First-principles data

1. BaHfSbBi in R3m, (11-20) surface, slab thickness = 8.8 Å: PBE surface energy 0.6 J/m^2
2. Re3Co in P63/mmc, (10-10) surface, slab thickness = 9.2 Å: LDA surface energy 3.8 J/m^2
3. cubic SrF2, (111) surface, slab thickness = 10.1 Å: PET-OMat-S (machine-learned potential) surface energy 0.4 J/m^2 [experimental value: surface energy 0.356 J/m² (single crystal, (111) face, cleavage)]
4. Ga2Al3As5 in R3m, (11-20) surface, slab thickness = 4.1 Å: PBE surface energy 0.5 J/m^2
5. GeO2 in P43212, (100) surface, slab thickness = 10.0 Å: PBEsol surface energy 0.5 J/m^2
6. YCN in C2/m, (010) surface, 3.7 Å film: r2SCAN surface energy 0.9 J/m^2
7. CuIn2 in C2/m, (010) surface, slab thickness = 7.1 Å: LDA (remark: doubtful: it includes the strain energy of another functional's geometry) surface energy 0.6 J/m^2
8. ZrO2 in P42/nmc, (100) surface, 3.6 Å film: optB88-vdW surface energy 1.2 J/m^2 [experimental value: ZrO2 (tetragonal, P42/nmc): mean surface energy 0.9 J/m² (nanostructure, surface enthalpy, nanocrystalline samples, area from XRD crystallite size, oxide melt solution calorimetry)]
9. SrZrO3 in Pnma, (001) surface, 5.8 Å film: r2SCAN surface energy 1.2 J/m^2
10. TiGeSi in C2/c, (110) surface, slab thickness = 7.6 Å: PBEsol surface energy 2.1 J/m^2
11. Y3C2Br in P-3m1, (11-20) surface, 7.2 Å film: PBE (remark: doubtful: it includes the strain energy of another functional's geometry) surface energy 1.4 J/m^2
12. alpha-SrSi2, (001) surface, slab thickness = 8.1 Å: revTPSS (remark: doubtful: it includes the strain energy of another functional's geometry) surface energy 0.9 J/m^2
13. SnMgO2 in P4/nmm, (100) surface, slab thickness = 7.8 Å: PBE+D3 (remark: doubtful: it includes the strain energy of another functional's geometry) surface energy 1.2 J/m^2
14. rutile RuO2, (100) surface, slab thickness = 11.2 Å: LDA (remark: doubtful: it includes the strain energy of another functional's geometry) surface energy 2.0 J/m^2
15. NiAs-type ZrTe, (11-20) surface, slab thickness = 3.7 Å: PBEsol (remark: doubtful: it includes the strain energy of another functional's geometry) surface energy 1.0 J/m^2
16. PbSbS2Br in C2/m, (100) surface, slab thickness = 20.5 Å: PBE (remark: doubtful: it includes the strain energy of another functional's geometry) surface energy 0.2 J/m^2
17. BaSr in Cmmm, (010) surface, 13.4 Å film: PBEsol surface energy 0.4 J/m^2
18. CsNaAu2 in P4/mmm, (110) surface, 11.1 Å film: PBE surface energy 0.1 J/m^2
19. TiTaGe2 in Amm2, (010) surface, 7.5 Å film: LDA surface energy 1.9 J/m^2
20. TiGe2 in Immm, (010) surface, slab thickness = 8.8 Å: optB86b-vdW (remark: doubtful: it includes the strain energy of another functional's geometry) surface energy 1.5 J/m^2
21. CoCu2 in C2/m, (100) surface, slab thickness = 6.1 Å: PBEsol surface energy 2.2 J/m^2
22. In2CTe in R3m, (11-20) surface, slab thickness = 5.9 Å: PBEsol surface energy 0.7 J/m^2
23. NbNi2Al in Fm-3m, (110) surface, 8.4 Å film: LDA (remark: doubtful: it includes the strain energy of another functional's geometry) surface energy 2.5 J/m^2
24. rutile MgF2 in P42/mnm, (110) surface, slab thickness = 16.4 Å: r2SCAN+D4 surface energy 0.9 J/m^2